DFT results

| Compound | Symmetry | System | Method | Result |
|---|---|---|---|---|
| ScPd2InGa2 | P-3m1 | - | HSE06 hybrid DFT | average DOS within approximately ±0.2 eV of the Fermi level 0.414 states/eV per atom |
| Sn2Ge4SiC | Fmm2 | +2.4% uniaxial strain along [001], other dimensions held | AM05 | average DOS within approximately ±0.2 eV of the Fermi level 0.061 states/eV per atom; strain energy per atom 4.589 meV atom⁻¹; uniaxial tensile stress (negative in compression) 2.755 GPa |
| full-Heusler MnRh2Sb | Fm-3m | - | PBEsol+SOC | average DOS within approximately ±0.2 eV of the Fermi level 0.981 states/eV per atom; maximum local spin moment 3.780 Bohr magnetons; magnitude of the largest atomic orbital magnetic moment 0.026 Bohr magnetons |
| AsIn₄N₃ | Pm, monoclinic | - | v2-sregTM | average DOS within approximately ±0.2 eV of the Fermi level 0.091 states/eV per atom |
| molybdenum diphosphide | Cmc2₁, orthorhombic | -1.5% uniaxial strain along [100] | DFT (PBEsol) | average DOS within approximately ±0.2 eV of the Fermi level 0.159 states/eV per atom; strain energy per atom 2.873 meV atom⁻¹; uniaxial tensile stress (negative in compression) -4.333 GPa |
| CGa₂Mn₂Y | P4/mmm, tetragonal | -3% uniaxial strain along [100], other dimensions held | DFT-LDA | average DOS within approximately ±0.2 eV of the Fermi level 0.646 states/eV per atom; degree of spin polarisation around EF -21.33 %; maximum local spin moment 1.075 Bohr magnetons |
| AuLi | I41/amd | - | r2SCAN+D3(BJ)-ATM | average DOS within approximately ±0.2 eV of the Fermi level 0.260 states/eV per atom; mean Fermi speed 9.219 10⁵ m/s |
| GeSn | P6₃mc, hexagonal | +1% uniaxial strain along [0001] | DFT-LDA | average DOS within approximately ±0.2 eV of the Fermi level 0.054 states/eV per atom |